First-principles data

The reaction O-H* + Ru(dmbd)(CO)3 → O-Ru(CO)3(dmbd·H)* (Ru(dmbd)(CO)3 = tricarbonyl(2,3-dimethylbutadiene)ruthenium) at a full inhibitor layer of bis(dimethylamino)dimethylsilane (bound by SiMe2(NMe2)2 + H* → SiC4H12N* + C2H7N; 2.1 per nm²) on a-SiO₂ with an OH site density of 4.1 sites/nm² (1.45 nm² of surface per supercell) was studied in r²SCAN+rVV10 (remark: not checked against measurements; one patch of a glass that a learned potential made; the slab has a lower form), where its transition-state energy (relative to the separated reactants) equals 1.95 eV, its activation barrier (from the adsorbed state) equals 2.68 eV and its reaction energy (from the separated reactants to the adsorbed products) equals 0.50 eV.